* In$_2$TaTi$_3$ in No. 123: PBEsol density of states N(E) averaged over approximately E$_F$ ± 0.4 eV 0.884 states/eV per atom
* Cu$_9$NiPt$_2$ in No. 164: r2SCAN density of states N(E) averaged over approximately E$_F$ ± 0.4 eV 0.552 states/eV per atom
* NbGe$_2$ in No. 153: optB86b-vdW density of states N(E) averaged over approximately E$_F$ ± 0.4 eV 0.356 states/eV per atom
* NbTaCN in No. 156: r²SCAN+D3(BJ)-ATM density of states N(E) averaged over approximately E$_F$ ± 0.4 eV 0.361 states/eV per atom
* In$_2$Ni$_6$N in No. 225, V$_{Ni}^{×}$, cell size N$_{atoms}$ = 36: r2SCAN (remark: doubtful: the average over energy may be far from the value at the Fermi level itself, and can even change the other way) density of states N(E) averaged over approximately E$_F$ ± 0.4 eV 0.578 states/eV per atom
* TiTaNbRu3 in P4mm, Sc substituting for Ta, 1 in 4: r2SCAN density of states N(E) averaged over approximately E$_F$ ± 0.4 eV 0.708 states/eV per atom
* RhPdBaGe$_2$ in No. 119, Au$_{Pd}$, 1 out of 5: HSE06 density of states N(E) averaged over approximately E$_F$ ± 0.4 eV 0.513 states/eV per atom
* Pd2Cu3Ga8 in Cmmm, Zn substituting for Ga (next to 4 Cu, 4 Ga and 2 Pd), 1 in 16: HSE06 density of states N(E) averaged over approximately E$_F$ ± 0.4 eV 0.266 states/eV per atom
* AuZr$_4$Ge in No. 124: SCAN+rVV10 density of states N(E) averaged over approximately E$_F$ ± 0.4 eV 0.920 states/eV per atom
* ZnNi$_6$Ta in No. 187, V$_{Ni}^{×}$ (site 1 of 2), cell size N$_{atoms}$ = 24: vdW-DF-cx (remark: doubtful: the average over energy may be far from the value at the Fermi level itself, and can even change the other way) density of states N(E) averaged over approximately E$_F$ ± 0.4 eV 0.761 states/eV per atom
* Mo$_2$WTa$_2$Si$_3$ in No. 15: PBEsol density of states N(E) averaged over approximately E$_F$ ± 0.4 eV 0.495 states/eV per atom
* Co$_4$UB in No. 191, Ta$_{U}$ (18-fold site), 1 out of 6: PBEsol (remark: doubtful) density of states N(E) averaged over approximately E$_F$ ± 0.4 eV 1.177 states/eV per atom, spin polarization P close to the Fermi level -27.18 %, net magnetic moment of the simulation cell (spin only) 5.315 μB, maximum local spin moment 0.990 μB
* Ba2TiTaO6 in Fm-3m, Hf substituting for Ta, 1 in 4: LDA density of states N(E) averaged over approximately E$_F$ ± 0.4 eV 0.206 states/eV per atom
* CoNiAs in F-43m, Cu substituting for Co, 1 in 8: r2SCAN (remark: doubtful) density of states N(E) averaged over approximately E$_F$ ± 0.4 eV 0.555 states/eV per atom, spin polarization P close to the Fermi level 25.33 %, net magnetic moment of the simulation cell (spin only) 5.205 μB, maximum local spin moment 1.204 μB
* Sr2Ag3Zn in Fmmm, Na substituting for Sr (next to 8 Ag and 4 Zn), 1 in 12: PBEsol density of states N(E) averaged over approximately E$_F$ ± 0.4 eV 0.479 states/eV per atom
* AuSb$_2$F$_{12}$ in No. 2, H$_{i}^{×}$, cell size N$_{atoms}$ = 30: LDA (remark: doubtful: the average over energy may be far from the value at the Fermi level itself, and can even change the other way) density of states N(E) averaged over approximately E$_F$ ± 0.4 eV 0.241 states/eV per atom
* BiSnAg in No. 216, Mg$_{Ag}$, 1 out of 8: TM density of states N(E) averaged over approximately E$_F$ ± 0.4 eV 0.380 states/eV per atom
* Pd$_4$Zr$_2$HfAs$_4$ in No. 1: optB88-vdW density of states N(E) averaged over approximately E$_F$ ± 0.4 eV 0.245 states/eV per atom
* Nb$_4$Hf$_2$CN$_5$ in No. 156, V$_{N}^{×}$ (site 4 of 5), cell size N$_{atoms}$ = 48: HSE06 density of states N(E) averaged over approximately E$_F$ ± 0.4 eV 0.293 states/eV per atom
* Ir$_3$Si in No. 140, Pd$_{Ir}$ (13-fold site), 1 out of 24: HSE06 density of states N(E) averaged over approximately E$_F$ ± 0.4 eV 0.373 states/eV per atom
* NiIrSr$_2$ in No. 160, V$_{Sr}^{×}$ (site 2 of 2), cell size N$_{atoms}$ = 28: HSE12s density of states N(E) averaged over approximately E$_F$ ± 0.4 eV 0.444 states/eV per atom, spin polarization P close to the Fermi level -16.88 %, net magnetic moment of the simulation cell (spin only) 10.26 μB, maximum local spin moment 1.404 μB
* BiIn$_3$Te$_2$ in No. 139, Sn$_{In}$ (next to 4 Bi and 2 Te), 1 out of 15: r2SCAN density of states N(E) averaged over approximately E$_F$ ± 0.4 eV 0.346 states/eV per atom
* Hf$_2$N in No. 164: optB88-vdW density of states N(E) averaged over approximately E$_F$ ± 0.4 eV 0.678 states/eV per atom
* MnCrWNb in No. 216: SOGGA density of states N(E) averaged over approximately E$_F$ ± 0.4 eV 0.586 states/eV per atom
* MoZr$_2$Si$_2$ in No. 127, V$_{Mo}^{×}$, cell size N$_{atoms}$ = 30: PBEsol density of states N(E) averaged over approximately E$_F$ ± 0.4 eV 0.436 states/eV per atom
* Co$_2$MnSi in No. 123, V$_{Si}^{×}$, cell size N$_{atoms}$ = 32: PBEsol density of states N(E) averaged over approximately E$_F$ ± 0.4 eV 0.501 states/eV per atom, net magnetic moment of the simulation cell (spin only) 36.02 μB, maximum local spin moment 2.820 μB
* HfZr3O in R-3m, F substituting for O, 1 in 7: HSE12 density of states N(E) averaged over approximately E$_F$ ± 0.4 eV 0.497 states/eV per atom
* ordered Sc$_2$Te$_{0.5}$Se$_{0.5}$ in No. 63: vdW-DF-cx density of states N(E) averaged over approximately E$_F$ ± 0.4 eV 0.894 states/eV per atom
* hexagonal TaSi$_2$: LDA (VWN) density of states N(E) averaged over approximately E$_F$ ± 0.4 eV 0.297 states/eV per atom
* VTi$_2$Hf$_3$N$_6$ in No. 156: PBEsol density of states N(E) averaged over approximately E$_F$ ± 0.4 eV 0.449 states/eV per atom
* WV$_2$Ge$_6$ in No. 21: SCAN density of states N(E) averaged over approximately E$_F$ ± 0.4 eV 0.451 states/eV per atom
* Sn$_4$Cu$_3$MgCa$_2$ in No. 21, Hf$_{Ca}$, 1 out of 6: r2SCAN density of states N(E) averaged over approximately E$_F$ ± 0.4 eV 0.310 states/eV per atom